First-principles data

hafnium nitride [Fm-3m], free-standing [110] NW (diameter 0.43 nm), 4 atoms/cell, cell formula Hf2N2, competing NM state; PBEsol on rescaled r2SCAN geometries; energy per 4-atom cell above the magnetic state with local moments of up to 0.33 μB totaling 0 μB: 0.18 eV
bare (0001) surface of α-Al2O3, ordered monolayer of the phosphonic acid C6H2F5O3P (R-PO(OH)2 → RPO3H* + H*, R = pentafluorophenyl, H* on a surface anion); r2SCAN+rVV10 on rev-vdW-DF2 geometries (remark: not checked against measurements; a small difference, which magnifies errors; at one density or more, protons moved, so the layer isn't quite the equation's product; at one density or more, includes a rearrangement of the surface); energy change per molecule added on taking the packing density from 2.04 to 2.56 per nm² (negative if energy is released): -6.4 eV; energy change per molecule added on taking the packing density from 2.56 to 3.41 per nm² (negative if energy is released): -2.2 eV
AlN [P63mc], Ca on Al's site at the threading edge (a-type) dislocation, Burgers vector 1/3⟨11-20⟩, line along [0001], glide plane (1-100), core structure: 4 ring, one defect per 10.0 Å of line; DFT (r2SCAN); nearest-neighbour distance of Ca in the bulk, charge state -1: 2.20 Å; q_Löwdin(Ca), bulk, defect charge -1: 1.84 e
short-circuited TiN(111)/Al0.67Sc0.33N(0001)/TiN(111) capacitor with a wurtzite film and Ti-terminated electrodes, 8 cation planes thick, ordered alloy with zigzag chains of the rarer cation, rock-salt TiN strained to fit the film, single domain, with Ga in place of all the outermost cations at its top interface, polarized toward the top interface, at the interface that the polarization points away from; r2SCAN+rVV10 (remark: not checked against measurements; the electrode is strained by up to 5.6%; an interface reacted); areal density of Sc(film)–Ti(electrode) contacts: 14.5 per nm²; shortest Sc(film)–Ti(electrode) distance: 2.68 Å; average Sc(film)–Ti(electrode) contact distance: 3.18 Å
Ru(0001), with a quarter layer of O in hcp hollows (2×2), band of the skeletal bend at C bonded to three C and Pt (mixed with the skeletal bend at CH bonded to two C and Pt; the higher in wavenumber of 2 such; one mode per cell) at the reacting site after the step Pt(MeCp)Me3 → Pt(MeCp)Me2* + Me*, 1.0 nm² cell; r2SCAN+rVV10 (remark: such values missed their lab check in r2SCAN+rVV10; the product may have lower forms); ω_harm: 569 cm^-1; harmonic frequency with H replaced by D: 506 cm^-1
Ge(111):H (1 H per top Ge), etch step (*Ge)Ge(OH)3 + H2O(g) + NH3(g) → *GeH + Ge(OH)4(g) + NH3(g) (H2O breaking the last Ge-Ge back bond, with NH3 as the proton's relay; once the site has reacted with 2 H2O), periodic slab with a lateral area of 1.25 nm²; rev-vdW-DF2//r2SCAN+rVV10 (remark: not checked against measurements; may include the relief of strain in an etched pit); energy of the separated products relative to the separated reactants: 0.13 eV; ΔE (separated reactants → adsorbed products): -0.51 eV; ΔE for desorbing both volatile reaction products: 0.64 eV
hydrogenated amorphous silicon carbide (SiC:H) with 42% H (modelled as Si40C44H60), reaction Si-H + H2S → Si-SH + H2 of one molecule with one Si-H bond, at one 1.49 Å bond picked for a low product, with the attacked Si bonded to 1 H and 3 C, and the leaving H to 1 Si; rev-vdW-DF2 on r2SCAN+rVV10 geometries (remark: the same calculation in r2SCAN+rVV10 missed its lab check on reaction energies; the glass is a bond-switching model); net reaction energy (zero at infinitely separated molecule and glass, byproduct evolved as free gas, exothermic negative): -0.75 eV
diffusion of the pair of substitutional Mn and a vacancy on Ru sites along the Σ5 (310)[001] symmetric tilt grain boundary in CsCl-type RuAl; RPBE (remark: not checked against measurements); ΔE_m ([001]): 1.22 eV
reaction MoCp(CO)2(NO)* → MoCp(CO)(NO)* + CO* on Mo(321) precovered with 10.8 NH per nm², simulation cell of 1.67 nm² in the surface plane; harmonic transition-state theory on r2SCAN+rVV10//rev-vdW-DF2 (remark: the same calculation in rev-vdW-DF2 missed its lab check on clean surfaces' barriers; the surface itself rearranges; an adsorbed state may be short-lived; it may split as it lands; the saddle has no imaginary mode on a rigid slab; an earlier saddle may be higher; may be too fast, as any rise to the separated fragments isn't counted); log10 of the forward rate coefficient in s⁻¹ at 200 °C: 13.0; log10 of the forward rate coefficient in s⁻¹ at 300 °C: 13.1; log10 of the forward rate coefficient in s⁻¹ at 400 °C: 13.1
the aqueous oxidation of the Si-H bond of Si(SiH3)F2-H (a cluster model of silicon) by peracetic acid with HF, 3 further explicit waters, etchant at 1 mol/L, its parts already together, multistep oxidation; ωB97M-V/SMD//B3LYP-D4 (remark: this method missed its lab check); contribution of the gas-phase electronic energy to Δ‡G at T = 25 °C: 51.6 kJ/mol; implicit solvation term in ΔG‡ (25 °C): -22.9 kJ/mol; zero-point component ΔE_ZPE of the Gibbs activation energy at 25 °C: -1.0 kJ/mol; thermal enthalpy correction to ΔG‡ (excluding ZPE) at 25 °C: 0.0 kJ/mol; activation entropy term −TΔS‡ at 25 °C: 50.0 kJ/mol
cation-deficient wurtzite ZnO with 2.08% of cation sites vacant to compensate Al on 4.17% of cation sites, stress-free, one Zn45Al2O48 SQS, most favourable unconstrained ferroelectric reversal path identified in a cell of 48 f.u.; HSE06 on r2SCAN+rVV10 geometries; calculated E_g (at the transition state): 2.6 eV
a-InGaO (In:Ga = 1:1), Ga atom (bonded to 4 O; 2.62 Å from the defect) at an O vacancy with one H 2.5 Å away (charge -1; as H on metal; the missing O was bonded to 3 In; the metals nearest to the vacant site are In at 1.6 Å, In at 1.9 Å, In at 2.2 Å, Ga at 3.2 Å and In at 3.5 Å); LAK on r2SCAN geometries (remark: such values missed their lab check; a learned potential made the glass; metals trap two of the electrons, and in HSE06 such forms are almost never as stable as charge +1); C_Q(⁷¹Ga): 19.6 MHz